First-principles data

PBEsol predicts that a (001) slab of Fe2Pt (about 11 Å thick, with Co for the outermost Fe) has a WF of 4.96 eV.

PBEsol predicts that the (010) facet of BaSn2Te3 [C2/c] (9.9 Å film) has a conduction band minimum below the vacuum level of 3.38 eV.

LDA gives a 2D form of PtSSe [C2/m] (4 layers) a VBM depth below vacuum of 5.48 eV.

HSE06 predicts that the (010) facet of YSc5P6 [C2/m] (11.3 Å film) has an electronic DOS in a window of about ±0.2 eV centered on the Fermi energy of 0.120 states/eV per atom.

PET-OMat-S (machine-learned potential) gives Mn2Co4PdPtNi8 [I-42m] a bulk elastic modulus of 155 GPa.

r²SCAN predicts that a neutral Ta-on-Ir antisite in TaIrCu4 [F-43m] (24-atom cell, from the pure elements) has a defect formation enthalpy ΔHf of 1.84 eV.

r²SCAN+SOC gives a Sn atom occupying a P lattice site (next to 1 La, 2 Sc and 3 Y) in LaY2ScP4 [P2/m] (1 in 16) a substitutional energy of 2.86 eV.

HSE06 gives Nb4AlC2As [P-6m2] (remark: doubtful: it includes the strain energy of another functional's geometry) a formation energy of -0.73 eV atom⁻¹.

PBEsol gives the (11-20) surface of Be6NiZn [R-3m] (3.7 Å film) a WF of 4.98 eV.

r²SCAN gives the (100) facet of YRuO3 [Pnma] (5.8 Å film) a VBM depth below vacuum of 4.40 eV.

HSE06 gives V8CdIr7 [Fmmm] (close pair) (remark: doubtful: it includes the strain energy of another functional's geometry) a binding energy Eb of the defect pair (negative for attraction) of 0.512 eV.

PBEsol predicts that Cd3Zn2S3Te2 [I-4m2] has a C13 of 48.19 GPa, a C33 of 72.53 GPa, a C44 of 25.77 GPa, a νH of 0.344, a longitudinal sound speed in the polycrystalline material of 3.956 km s⁻¹ and a polycrystalline transverse sound velocity of 1.927 km s⁻¹.